First-principles data

Calculations on magnesium incorporated on the gallium sublattice complexed with a nitrogen vacancy in wurtzite gallium mononitride (charge +1, spin 1/2, about Cs symmetry, nucleus: Ga with 4 N at 1.93 to 2.00 Å, 6.25 Å from the atom with the most spin) with HSE06 (remark: this charge is never the stable one) yield a ⁶⁹Ga nuclear quadrupole coupling eQV_zz/h of 14.9 MHz, a η of 0.45, a ∫(ρ↑ − ρ↓) dV over the atom's Voronoi cell of 0.004 electrons, a local s-channel spin population (PAW-sphere projection) of 0.001 electrons, a PAW-sphere p spin population of the atom of 0.002 electrons and a N$_d$↑ − N$_d$↓ in the atom's PAW sphere of 0.001 electrons.
With r2SCAN on HSE06 geometries, we obtain for Zn on Ga's site in beta-Ga2O3 (C2/m) (charge +1, spin 1, on the Ga site with 4 O at a mean 1.84 Å, about Cs symmetry, nucleus: Ga with 6 O at 1.92 to 2.06 Å, 2.04 Å from the atom with the most spin, mean of 2 alike) (remark: the sign means little, as η is near 1) a ⁶⁹Ga nuclear quadrupole coupling eQV_zz/h of 10.8 MHz.
Calculations on Ga on Zn's site next to interstitial O in InGaZnO4 (P2/m) (Ga and Zn ordered in rows, charge 0, spin 1/2, about C1 symmetry, nucleus: Ga with 5 O at 1.81 to 2.18 Å, 1.81 Å from the atom with the most spin) with DD-PBE0 on HSE06 geometries (remark: this charge is never the stable one) yield a ⁶⁹Ga nuclear quadrupole coupling eQV_zz/h of -41.9 MHz and a ∫(ρ↑ − ρ↓) dV over the atom's Voronoi cell of -0.007 electrons.